First-principles data

| Compound | Space group | System | Method | Density of states within about 0.2 eV of the Fermi level [states/eV per atom] |
|---|---|---|---|---|
| Ti2C (dititanium carbide) | Pnma, no. 62 | (100) slab, 14.9 Å slab | DFT (r2SCAN) | 0.748 |